Simulation summary

## In-Ga-Zn oxide (amorphous, 2:1:3 metal atomic ratio), O atom (bonded to 1 In and 3 Zn at 1.93 to 2.20 Å), defect-free, quenched sample 7
r2SCAN with semicore states results
remark: such values missed their lab check; a learned potential made the glass
electric quadrupole coupling constant C_Q of the O-17 nucleus: -1.67 MHz

## interstitially incorporated Sb in amorphous Ni55W45, relaxed from the largest voids, mean over sites
r2SCAN results
remark: not checked against measurements; a learned potential made the glass
incorporation energy with respect to bulk Sb: 0.80 eV
solution energy at the transition state of the lowest-barrier hop (bulk Sb reference): 2.68 eV

## sapphire (alumina), O-site N, net spin 0 μB at charge +3 and 1 μB at charge +2
r2SCAN results
remark: it has rearranged away from the named sites; one charge would lose its carrier to a band; from an extrapolated curve; such values missed their lab check
E_rel (q = +3, from the q = +2 geometry): 1.63 eV
S (q = +3, from the q = +2 geometry): 20

## SiH2Cl2* → SiHCl2* + H* on Cl-precovered, Si-terminated CoSi2(111) (9.0 Cl/nm²), 1.12 nm² cell
optB88-vdW//rev-vdW-DF2 results
remark: the same calculation in rev-vdW-DF2 missed its lab check on clean surfaces' barriers; the surface itself rearranges; the layer rearranges into a higher form than its reference, and a lower one may exist; may include a further rebuilding of the surface; a lower path may have been missed
E_a from the adsorbed reactant: 2.01 eV
transition-state energy relative to the separately adsorbed products: 0.90 eV
saddle-point energy with respect to the gaseous reactant: 1.63 eV

## gallium nitride (GaN), vacancy-Mn pair (Vac_Ga–Mn_Ga), charge +1, spin 2, about C1 symmetry, nucleus: Ga with 4 N at 1.92 to 1.95 Å, 5.57 Å from the atom with the most spin
PBEsol on HSE06 geometries results
remark: a state with opposed spins is lower; the ground state is unsure
nuclear quadrupole coupling constant (NQCC) of gallium-69: 11.0 MHz
atomic spin population (Voronoi partitioning): -0.002 electrons

## H-covered Si(110) with one adatom bound to each topmost Si, etch step (*Si)SiH3 + *Si-H → *Si-*Si + SiH4(g) (SiH4 leaving, with a neighbour's H; once the site has reacted with 2 H2), 1.25 nm² cell
r2SCAN+rVV10 results
remark: this method missed its lab check on barriers; a higher saddle may lie on the way; may include the relief of strain in an etched pit; the saddle covers only part of the step
reverse barrier from the adsorbed products: 1.59 eV

## bare wurtzite ZnO(10-10), N atom (in C4H13N2Si; bonded to 2 C and Si) of the adsorbed product of the step SiH(NMe2)3 → SiH(NMe2)2* + NMe2*, coverage 0.75 per nm²
r2SCAN on r2SCAN+rVV10 geometries results
remark: the product may have lower forms
atoms-in-molecules (AIM) charge on N in the ground state: -1.58 e
Bader charge on N in the core-hole state, including the charge of the hole: -1.35 e
number of electrons gained by the adsorbate on core-hole formation from Bader analysis, which overestimates the charge transfer: 0.14

## rearranged configuration of F- and NH-bearing amorphous Si3N4, one impact of a neutral 25 eV Br atom, incident along the normal, aimed at a point 0.1 Å from the highest Si atom, on a line that passes 0.69 Å from F 0.6 Å above the top and 0.10 Å from Si 0.8 Å below the top, slab at 0 K, depths below the host's highest atom, negative above it
r2SCAN molecular dynamics results
remark: one trajectory, not a mean; a learned potential made the glass
shortest projectile–atom distance in the 46.8 fs snapshot: 2.07 Å
shortest projectile–atom distance in the 62.8 fs snapshot: 1.95 Å
shortest projectile–atom distance in the 103.3 fs snapshot: 1.73 Å
shortest projectile–atom distance in the 144.4 fs snapshot: 1.84 Å
shortest projectile–atom distance in the 185.3 fs snapshot: 1.89 Å
shortest projectile–atom distance in the 225.3 fs snapshot: 1.89 Å

## tetragonal BaTiO3(001) thin film (space group P4mm) with platinum (001) top and bottom electrodes shorted together, 17 cation planes thick, ending in TiO2, fcc Pt strained to fit the film, abrupt single-domain model, with Nb in place of all the outermost cations at its top interface, polarized toward the top interface, reached by spontaneous reversal from the opposite polarity, planes counted from the interface that the polarization points away from
r2SCAN+rVV10 results
remark: not checked against measurements
cation–anion polar displacement along the film normal in cation plane 1: 0.06 Å
cation–anion polar displacement along the film normal in cation plane 2: 0.14 Å
cation–anion polar displacement along the film normal in cation plane 3: 0.15 Å
cation–anion polar displacement along the film normal in cation plane 4: 0.14 Å
cation–anion polar displacement along the film normal in cation plane 5: 0.15 Å
cation–anion polar displacement along the film normal in cation plane 6: 0.14 Å

## amorphous Ga-Zn oxide (Ga:Zn = 2:1), O atom (bonded to 1 Ga and 2 Zn; 2.25 Å from the defect) at an O vacancy (charge +2; the missing O was bonded to 2 Ga and 2 Zn; nearest metals Ga at 2.1 Å, Zn at 2.2 Å, Ga at 2.4 Å, Ga at 3.5 Å and Zn at 3.5 Å)
LAK on r2SCAN geometries results
remark: such values missed their lab check; a learned potential made the glass; includes a lasting rearrangement of the glass
electric quadrupole coupling constant C_Q of the O-17 nucleus: 6.03 MHz

## indium phosphide (InP), H-N pair (H_i–N_P), charge +1, C3v symmetry, local vibrational mode: the 4th highest of 4
r2SCAN results
remark: may lie within the host's longitudinal optical band
harmonic vibrational frequency: 358 cm-1
ω_harm (defect H → D): 352 cm-1
ν̃_harm (¹⁴N → ¹⁵N at the defect's N): 352 cm-1

## amorphous HfO2 film with TaN(001) top and bottom electrodes and 4.8 × 10¹⁴ cm⁻² of extra oxygen, Hf atom (bonded to 5 O at 2.03 to 2.29 Å and 1 N at 2.14 Å; bonded to the added N; 3.0 Å into the amorphous HfO2 from the electrode's outer plane) at N on O's site (2.1 Å into the amorphous HfO2 from the electrode's outer plane) in a stack
LAK ΔSCF on r2SCAN geometries results
remark: atoms' shifts narrowly missed their lab check; one small model of the interface; the stack has a lower, rebuilt form; includes a wider rearrangement of the stack; without the defect, a final state screened by an electron from the metal, up to 1 eV under the poorly screened one; a final state screened by an electron from the metal, up to 1 eV under the poorly screened one; the frozen core made Hf's shifts 21% too large in test molecules
Hf 4f core-level shift relative to the same atom in the defect-free structure: -0.40 eV